Simulation summary

## freestanding nanosheet of polar Pmn2_1-phase HfO$_{2}$ with (110) faces and 5 cation layers, indices in the a, b, c = 3.4, 5.1, 3.8 Å setting, adsorbate-free
r2SCAN+rVV10 results
remark: not checked against measurements
surface energy per unit area (mean of both faces): 1.66 J/m2
energy measured from that of the bulk P21/c monoclinic structure: 593.0 meV per cation
relative energy of the parent bulk polymorph, referenced to bulk monoclinic P21/c: 109.9 meV per cation
absolute vacuum-level difference between the two surfaces: 0.00 eV